First-principles data

CaNb2O4 (Pbcm, #57) was studied in r²SCAN+U, scaled to measurement, where its Mn²⁺ luminescence energy from r2SCAN+U equals 1.90 eV. Within r²SCAN+U, scaled to measurement, TlCaCl3 (Cmcm) is found to have a Mn²⁺ luminescence energy from r2SCAN+U of 2.09 eV. Mg2SCl2 (P-3m1, #164) was studied in r²SCAN+U, scaled to measurement, where its Mn²⁺ luminescence energy from r2SCAN+U equals 1.86 eV. Within r²SCAN+U, scaled to measurement, Ba3Zn6Si4TeO20 (C2/m, #12) is found to have a Mn²⁺ luminescence energy from r2SCAN+U of 1.52 eV. CaSnSiO5 (C2/c) was studied in r²SCAN+U, scaled to measurement, where its Mn²⁺ luminescence energy from r2SCAN+U equals 2.08 eV. Within r²SCAN+U, scaled to measurement, CdZrTeO6 (P312) is found to have a Mn²⁺ luminescence energy from r2SCAN+U of 2.33 eV. KCaCl3 (potassium calcium chloride) (Cmcm, #63) was studied in r²SCAN+U, scaled to measurement, where its Mn²⁺ luminescence energy from r2SCAN+U equals 2.12 eV. Within r²SCAN+U, scaled to measurement, MgZnSnO4 (Imma, #74) is found to have a Mn²⁺ luminescence energy from r2SCAN+U of 2.57 eV.